Calculated properties

- NaCuCdSe2 (P3m1, No. 156): r2SCAN meta-GGA magnetic moment 0.00 μB per atom